First-principles data

- amorphous HfO2 with 6.7 OH per nm², then modified (OH replaced by F: 5.0 per nm²), recoil ejection of HfF from the surface, kick along the outward normal to the group HfF as a whole with ligands that it shared with its neighbours, which has 5 Hf-O and 1 F-Hf bonds to the surface and whose Hf lies 4.36 Å below the highest atom, 1.19 nm² cell at 0 K: r2SCAN molecular dynamics (remark: not checked against measurements; may be off, as the trajectory didn't conserve energy well; a learned potential made the glass) outward kinetic energy left to the HfF2O once it has escaped (estimated after a recoil of 26.71 eV) 0.59 eV